| crystal | symmetry | method | remark | mean electron effective mass [electron masses] |
|---|---|---|---|---|
| MgWO<sub>4</sub> (magnesium tungstate) | I4<sub>1</sub>/a | LDA | - | 1.49 |
| PbCd2SSe2 | P3m1 | r2SCAN-L | - | 0.22 |
| ZnSiN<sub>2</sub> (zinc silicon nitride) | R3m | TASK | - | 0.28 |
| LiZrNO | Pmmn | PBEsol | - | 0.67 |
| LiScRhP | F-43m | MS2 | - | 0.39 |
| ZnP<sub>2</sub> (zinc diphosphide) | Pna2<sub>1</sub> | PBEsol | - | 0.49 |
| Zn<sub>3</sub>AsBrCl<sub>2</sub> | Pm | PBEsol | - | 0.21 |
| HgZnSe2 | I-42d | r2SCAN+D3(BJ)-ATM | - | 0.05 |
| Ga2Al2AsSb3 | Cm | r2SCAN | - | 0.09 |
| VNO<sub>5</sub> | P4/nmm | r2SCAN+D3(BJ) | doubtful: two programs disagree under rVV10 | 3.35 |
| SnGe3Se3Te | Pm | MS1 | - | 0.49 |
| Al4SiGe3O14 | R-3m | LDA | - | 0.31 |
| Hg<sub>2</sub>AgBTe<sub>4</sub> | I-4 | mBJ | - | 0.06 |
| MgCaC<sub>4</sub> | Cmmm | SCAN | - | 0.47 |
| Cd2SnGeN4 | I-4 | LDA | - | 0.09 |
| AlHg<sub>2</sub>AgSe<sub>3</sub>S | Cm | HSE06 | - | 0.10 |